{"compound": "Σ5(210) Ir GB with S_i at site 1", "method": "LDA (SIESTA, on a learned potential's structure, single-ζ)", "RA product [fΩ m²]": 0.8329}
{"compound": "Mo Σ5(310) GB with interstitial S (site 1) in a 3× supercell", "method": "LDA (SIESTA, on a learned potential's structure, single-ζ)", "RA product [fΩ m²]": 0.8232}
{"compound": "Σ5 (210) symmetric tilt grain boundary in copper", "method": "r2SCAN (CP2K, on a learned potential's structure)", "RA product [fΩ m²]": 0.136}
{"compound": "Ru (10-13) GB (configuration 2) with a vacancy at its compressed site", "method": "LDA (SIESTA, on a learned potential's structure, single-ζ)", "RA product [fΩ m²]": 0.6454}
{"compound": "(10-11) grain boundary in ruthenium with sulfur replacing the host atom at the more open site", "method": "r2SCAN (our DFT code, on a learned potential's structure)", "RA product [fΩ m²]": 0.6209}
{"compound": "Σ7 (123) boundary in tungsten with oxygen occupying interstitial position 1", "method": "LDA (SIESTA, on a learned potential's structure, single-ζ)", "RA product [fΩ m²]": 1.362}
{"compound": "Σ13(320) grain boundary in copper modeled in a 2-fold cell containing interstitial carbon at site 1, interstitial sulfur at site 3 and another carbon atom replacing the host atom at the roomy site", "method": "r2SCAN (our DFT code, on a learned potential's structure)", "RA product [fΩ m²]": 0.8873}
{"compound": "a Σ3(112) grain boundary in Ir with P for its roomy atom", "method": "r2SCAN (our DFT code, on a learned potential's structure)", "RA product [fΩ m²]": 0.8756}
{"compound": "Ru (10-11) grain boundary with C at interstitial site 2", "method": "LDA (CP2K, unrelaxed, basis: double-ζ polarised)", "RA product [fΩ m²]": 0.4735}
{"compound": "a Σ3(112) grain boundary in Ir with Si for its tight atom", "method": "LDA (SIESTA, on a learned potential's structure, single-ζ)", "RA product [fΩ m²]": 0.7835}
{"compound": "Rh Σ11(113) GB with Cl substituted at its most open site", "method": "LDA (CP2K, unrelaxed, basis: double-ζ polarised)", "RA product [fΩ m²]": 0.4172}
{"compound": "Σ = 19 (116) CSL boundary in Mo with the second atomic arrangement", "method": "LDA (CP2K, on a learned potential's structure)", "RA product [fΩ m²]": 0.9112}